Simulation summary

Calculations on trigonal MnNi3Ga2(10-10) surface in P-3m1, no. 164 (d_slab = 3.5 Å) with PBEsol+SOC yield a near-Fermi-level density of states (DOS, window half-width ≈ 0.2 eV) of 0.686 states/eV per atom, a largest atomic spin magnetic moment of 3.502 Bohr magnetons and a largest orbital moment magnitude on any atom of 0.024 Bohr magnetons.